First-principles data

the elementary step AlH3I* + * → AlH3* + I* on Cu(111) was studied in r2SCAN+rVV10//rev-vdW-DF2 (remark: this method puts whole depositions too far uphill; a bond is so stretched that an adsorbate may be little more than its pieces), where its reaction energy (each species adsorbed separately) equals -0.18 eV.
Within optB88-vdW//rev-vdW-DF2, breakdown of RuCl2(CO)2* into RuCl2(CO)* and CO* on an Ru(0001) surface carrying a preadsorbed I layer of 4.9 atoms per nm² (cell cross-section 1.02 nm^2) (remark: this method puts whole depositions too far uphill) is found to have a reaction energy (each species adsorbed separately) of -1.11 eV.
CH3CH2CH_ad → CH3CH2C_ad + H_ad on the (010) facet of ScSi terminated by both Sc and Si (axis lengths c < a < b) was studied in r2SCAN+rVV10//rev-vdW-DF2 (remark: not checked against measurements; the program warned about an electronic state), where its reaction energy (each species adsorbed separately) equals -0.18 eV.
The reaction [C2H5O]* + HfCl4 → Cl* + [C2H5O]HfCl3 at a full inhibitor layer of ethanol (bound by EtOH + OH* → C2H5O* + H2O; 4.1 per nm²) on a-TiO2 (4.1 OH/nm²) (simulation cell cross-section 1.46 nm²) was studied in optB88-vdW//r2SCAN+rVV10 (remark: not checked against measurements; one patch of a glass that a learned potential made), where its reaction energy (from the separated reactants to the separated products) equals -0.02 eV.
the reaction Ir(CH2CHCH2)(CO)3* → Ir(CH2CHCH)(CO)3* + H* on Si-terminated IrSi(011) (axes b < a < c) was studied in rev-vdW-DF2 (remark: this method puts whole depositions too far uphill), where its reaction energy (each species adsorbed separately) equals 0.31 eV.
Within HSE06-D3(BJ)//r2SCAN+rVV10, the reaction [C2H3O2]* + Ru(tmm)(CO)3 → [C2H3O2]Ru(tmm)(CO)2* + CO (Ru(tmm)(CO)3 = tricarbonyl(trimethylenemethane)ruthenium) at a full inhibitor layer of acetic acid (bound by AcOH + NH2* → C2H3O2* + NH3; 4.3 per nm²) on amorphous Si3N4 with 4.3 NH2 and 4.3 NH per nm² (1.16 nm² cell) (remark: not checked against measurements; its edge-sharing tetrahedra may be unusually reactive; one patch of a glass that a learned potential made; the slab has a lower form) is found to have a reaction energy (from the separated reactants to the adsorbed products) of 0.82 eV and a reaction energy (from the separated reactants to the separated products) of 0.95 eV.
Within r2SCAN+rVV10//rev-vdW-DF2, the formation of 2 OH* from H2O* and O* on the Mo(111) facet (remark: not checked against measurements) is found to have a reaction energy (each species adsorbed separately) of -0.56 eV.
The reaction SiCl2(g) → SiCl2* (addition to dangling bonds; the Si atom bridges the two sites) at the two atoms of one dimer (bare Ge and bare Ge) on otherwise H-covered Si(001)-2×1 (2.36 nm² cell) was studied in HSE06-D3(BJ)//r2SCAN+rVV10 with a ωB97M-V cluster correction (remark: not checked against measurements), where its reaction energy (from the separated reactants to the product) equals -2.16 eV.
detachment of CH2CHCH2 from surface-bound Al(CH2CHCH2), with both CH2CHCH2 and Al staying adsorbed, on Al/Rh-terminated RhAl(110) was studied in rev-vdW-DF2 (remark: this method puts whole depositions too far uphill), where its reaction energy (each species adsorbed separately) equals -0.05 eV.
ring-opening reaction of cyclo[CCCH2CHCCCHCH2]* to adsorbed CCHCH2CCCH2CHC over Ir(211) was studied in optB88-vdW//rev-vdW-DF2 (remark: not checked against measurements), where its reaction energy (each species adsorbed separately) equals -0.14 eV.
The reaction Mo(PhEt)2 → Mo(PhEt)* + PhEt (Mo(PhEt)2 = bis(ethylbenzene)molybdenum) on NH2/NH3-terminated AlN(0001), with NH2 on 3/4 and NH3 on 1/4 of the topmost Al atoms (simulation cell cross-section 1.00 nm²) was studied in rev-vdW-DF2//r2SCAN+rVV10 (remark: not checked against measurements; a structure isn't fully relaxed; the polar slab has an unscreened field), where its reaction energy (from the separated reactants to the separated products) equals 1.03 eV.
Within optB88-vdW//rev-vdW-DF2, the reaction CHOH* → CH* + OH* on Ru/Si-terminated CsCl-type RuSi(110) (remark: not checked against measurements) is found to have a reaction energy (each species adsorbed separately) of -0.67 eV.
the reaction Ti(CH3CH(CH2)CH3)F3* → Ti(CH3C(CH2)CH3)F3* + H* on Al-terminated γ-TiAl(110) was studied in RPBE//rev-vdW-DF2 (remark: this method puts whole depositions too far uphill), where its reaction energy (each species adsorbed separately) equals 0.32 eV.
Within RPBE//rev-vdW-DF2, *AlI → *Al + *I on the mixed Al/Ir-terminated IrAl(110) surface (remark: this method puts whole depositions too far uphill) is found to have a reaction energy (each species adsorbed separately) of 0.63 eV.
The reaction O-H* + Hf(NMe2)4 → O-Hf(NMe2)3* + HNMe2 (Hf(NMe2)4 = tetrakis(dimethylamido)hafnium) at a full inhibitor layer of hexanethiol (bound by HexSH + OH* → C6H13S* + H2O; 4.2 per nm²), less one molecule per cell, on a-HfO2 (6.7 OH/nm²) (simulation cell cross-section 1.19 nm²) was studied in HSE06-D3(BJ)//r2SCAN+rVV10 (remark: not checked against measurements; one patch of a glass that a learned potential made), where its reaction energy (from the separated reactants to the adsorbed products) equals 0.27 eV.
The reaction Hf(NMe2)4 → C8H23HfN4* + H* (by C-H scission; Hf(NMe2)4 = tetrakis(dimethylamido)hafnium) at a full inhibitor layer of (dimethylamino)trimethylsilane (bound by SiMe3(NMe2) → SiC5H14N* + ½ H2; 2.0 per nm²), less one molecule per cell, on clean Co(0001) surface (simulation cell cross-section 1.47 nm²) was studied in optB88-vdW//r2SCAN+rVV10 (remark: not checked against measurements), where its reaction energy (from the separated reactants to the adsorbed products) equals -1.83 eV.
The reaction Si-C + HF → Si-F + H-C of one molecule with one Si-C bond in non-crystalline SiC hydrogenated to 42 at.% H (cell formula Si40C44H60) (single 1.9 Å bond chosen for low ETS, 4 C around the attacked Si and 4 Si around the leaving C, whose other bonds make 84°, 104° and 136° with this one) was studied in PBE0-D3(BJ) on r2SCAN+rVV10 geometries (remark: the same calculation in r2SCAN+rVV10 missed its lab check on reaction energies; the glass is a bond-switching model), where its reaction energy (from the free gas and the empty glass, negative if favourable) equals -1.01 eV.
the reaction SiI3N(C(CH3)(NCH3))(CH3)* → SiI2N(C(CH3)(NCH3))(CH3)* + I* on Ni-terminated δ-Ni2Si(100) (axes b < a < c) was studied in rev-vdW-DF2 (remark: not checked against measurements; a lower, chelated state may have been missed), where its reaction energy (each species adsorbed separately) equals -2.13 eV.
the reaction CHOH* → CH* + OH* on Ni(111) was studied in RPBE//rev-vdW-DF2 (remark: not checked against measurements), where its reaction energy (each species adsorbed separately) equals -0.59 eV.
The reaction [C5H9O2]* + Hf(NMe2)4 → NMe2* + [C5H9O2]Hf(NMe2)3 (Hf(NMe2)4 = tetrakis(dimethylamido)hafnium) at a full inhibitor layer of pivalic acid (bound by tBuCOOH + OH* → C5H9O2* + H2O; 2.8 per nm²) on amorphous SiO2 with 4.1 OH per nm² (1.45 nm² cell) was studied in HSE06-D3(BJ)//r2SCAN+rVV10 (remark: not checked against measurements; one patch of a glass that a learned potential made; the slab has a lower form), where its reaction energy (from the separated reactants to the adsorbed products) equals -1.29 eV and its reaction energy (from the separated reactants to the separated products) equals -0.17 eV.
CHCHC_ad → CHCC_ad + H_ad on TiSi2(021) (C49 phase, Si termination, axes b > c > a) was studied in optB88-vdW//rev-vdW-DF2 (remark: not checked against measurements), where its reaction energy (each species adsorbed separately) equals 0.44 eV.
Within rev-vdW-DF2 on r2SCAN+rVV10 geometries, the reaction Si-O + H2O → Si-OH + H-O of one molecule with one Si-O bond in organosilicate glass (SiCOH) with one methyl group to three Si (modelled as Si30C10O55H30) (lowest found in a search over such bonds) (remark: the same calculation in r2SCAN+rVV10 missed its lab check on reaction energies; the glass is a bond-switching model) is found to have a reaction energy (from the free gas and the empty glass, negative if favourable) of -0.74 eV.
HF* → F* + H* on Si-terminated CoSi2(111) was studied in RPBE//rev-vdW-DF2 (remark: not checked against measurements), where its reaction energy (each species adsorbed separately) equals -1.03 eV.
the reaction Ru(CH3CH(CH2)CH3)Cl(CO)3* + H* → RuCl(CO)3* + CH3CH(CH3)CH3* on Al-terminated RuAl(100) was studied in RPBE//rev-vdW-DF2 (remark: this method puts whole depositions too far uphill), where its reaction energy (each species adsorbed separately) equals -0.99 eV.
Within RPBE//rev-vdW-DF2, the reaction Mo(CH3C(CH2)(CH3)N)((CH3)3CN)(N(CH3)2)2* → Mo((CH3)3CN)(N(CH3)2)2* + CH3C(CH2)(CH3)N* on Si-terminated tetragonal MoSi2(112) (remark: this method puts whole depositions too far uphill; the surface itself rearranges) is found to have a reaction energy (each species adsorbed separately) of -1.53 eV.
Within RPBE//rev-vdW-DF2, Al(CH3)BrCl_ads → Al(CH3)Cl_ads + Br_ads on aluminum-terminated Al3Ta(110) (remark: this method puts whole depositions too far uphill) is found to have a reaction energy (each species adsorbed separately) of 0.29 eV.
Within RPBE//rev-vdW-DF2, SiH4(ad) + Cl(ad) → SiH3(ad) + HCl(ad) on RhSi(011) (MnP prototype, Si termination, b < a < c) (remark: not checked against measurements) is found to have a reaction energy (each species adsorbed separately) of 0.38 eV.
The reaction Si-C + H2 → Si-H + H-C of one molecule with one Si-C bond in amorphous SiBCN with 8% H (modelled as Si28B24N54C8H10) (at one 1.77 Å bond picked for a low transition state and for a low product, with the attacked Si bonded to 2 N and 1 C, and the leaving C to 1 B and 2 Si at angles of 110° and 117° to the bond) was studied in rev-vdW-DF2 on r2SCAN+rVV10 geometries (remark: the same calculation in r2SCAN+rVV10 missed its lab check on reaction energies; the glass is a bond-switching model; other bonds change too; this glass's gap and easiest reactions may be those of defects; the attacked bond doesn't fully break), where its reaction energy (from the free gas and the empty glass, negative if favourable) equals -1.98 eV.
CH2OH* → CH2* + OH* on Pt(111) was studied in rev-vdW-DF2 (remark: not checked against measurements), where its reaction energy (each species adsorbed separately) equals 0.59 eV.
Within rev-vdW-DF2, the reaction MoNI3* + H* → MoNI2* + HI* on Mo/N-terminated β-Mo2N(001) (remark: this method puts whole depositions too far uphill; the program warned about an electronic state) is found to have a reaction energy (each species adsorbed separately) of 1.90 eV.
The reaction O-H* + HfCl4 → O-HfCl3* + HCl at a full inhibitor layer of butylphosphonic acid (bound by BuPO3H2 + OH* → PC4H10O3* + H2O; 5.6 per nm²), less one molecule per cell, on Cu2O(100) with 5.6×10¹⁴ cm⁻² bridging OH (copper native oxide model) (simulation cell cross-section 1.43 nm²) was studied in r2SCAN+rVV10 (remark: not checked against measurements; the reference layer relaxed to a lower form), where its reaction energy (from the separated reactants to the separated products) equals -0.02 eV.
Within r2SCAN on r2SCAN+rVV10 geometries, the reaction Si-N + HF → Si-F + H-N of one molecule with one Si-N bond in hydrogenated amorphous silicon carbonitride (a-SiCN:H, 21 at.% H, Si46N32C26H28 cell) (one typical site, r(Si–N) = 1.73 Å, CN of attacked Si = 2 N + 2 C, CN of leaving N = 3 Si, θ(Si–N–Si) = 121°, 122° from the reacting bond) (remark: the same calculation in r2SCAN+rVV10 missed its lab check on reaction energies; the glass is a bond-switching model; this glass's gap and easiest reactions may be those of defects; the attacked bond doesn't fully break) is found to have a reaction energy (from the free gas and the empty glass, negative if favourable) of 0.92 eV.